Computed values

Calculations on YbVO4 (I41/amd) with rVV10 yield an E_form of -2.93 eV/atom.